DFT results

* Cr$_3$Co$_6$In$_2$Ga (Immm): DFT (r2SCAN) average distance from Ga to its 8 nearest neighbors 2.456 angstrom